compound  functional  remark  E$_{m}$ of interstitial O along [1$\bar{1}$0] [eV]  E$_{m}$ of interstitial O along [11$\bar{4}$] [eV]
bcc W Σ9 (221)[1$\bar{1}$0] symmetric tilt grain boundary, O diffusion  RPBE  the same calculation in r2SCAN missed its lab check  1.38  1.38
O diffusion along the Σ9 (221)[1$\bar{1}$0] STGB in fcc Au  DFT-PBEsol  the same calculation in r2SCAN missed its lab check  0.07  0.74